Simulation summary

bare CoSi₂(111) slab whose topmost trilayer is Si–Co–Si, surface Si atom (bonded to 3 Co and 2 Si, and to O of the adsorbate; level with the adsorbate-free surface's top heavy atom) beside reacted HCOOH (split into OH (on Si) and CHO (on Co and Si)), surface coverage 0.91 nm⁻² / r²SCAN+rVV10 (remark: other products may be lower) / shortest bond length Si-Co 2.27 Å / longest bond length Si-Co 2.31 Å / shortest bond length Si-Si 2.56 Å / longest bond length Si-Si 2.61 Å / bond length Si-O (to the adsorbate) 1.66 Å